When tetragonal Ca3 Co1 O12 Se4 (space group No. 88) is calculated with r²SCAN+U, the calculated density is 3.51 g/cm3 and the signed distance to the hull of all other phases (positive above) is -5 meV atom⁻¹.